Simulation summary

[r²SCAN+rVV10] Fm3̄m Ir(100)/Pm3̄m YAg(100) interface: work of interfacial separation = 4.92 J m-2, shortest interatomic distance across the interface = 2.53 angstrom, contact potential difference = 2.37 eV
[r2SCAN meta-GGA] Ca2HfGeO6 in Cmc21: ρ_calc = 5.56 g/cc, energy above the convex hull of competing phases = 33 meV/atom, crystal binding energy relative to isolated atoms = 6.21 eV/atom
[r²SCAN+rVV10 with HSE06 band edges] Pm3̄m BaSnO₃(100) covered by Immm V₃B₄(110), coincidence cell 2 (remark: this method failed a lab check: a barrier's change between two metals on one substrate): Schottky barrier to the conduction band = -0.487 eV, Schottky barrier to the valence band = 3.07 eV
[r²SCAN+rVV10 with HSE06 band edges] P3̄c1 Mg₄Ta₂O₉(0001) covered by Fm3̄m Au(111) (remark: this method failed a lab check: a barrier's change between two metals on one substrate): Schottky barrier to the conduction band = 3.52 eV, Schottky barrier to the valence band = 2.36 eV